{"formula": "bare m-HfO2(001) surface", "case": "surface Hf atom (bonded to 4 O, and to Cl of the adsorbate; 0.5 Å below the adsorbate-free surface's top heavy atom) beside reacted MoO2Cl2 (split into ClMoO2 (on Hf and O) and Cl (on Hf)), adsorbate coverage of 0.95 per nm²", "xc": "PBEsol ΔSCF on r2SCAN+rVV10 geometries", "remark": "its lab check passed, but had no case like this; the surface is metastable, as it has a lower form; its calibration, in a metal, may not carry over; other products may be lower; less sure for a transition metal in a compound", "Hf 4f7/2 XPS binding energy referred to the vacuum level of the surface before adsorption and calibrated to a single measured peak [eV]": 21.94}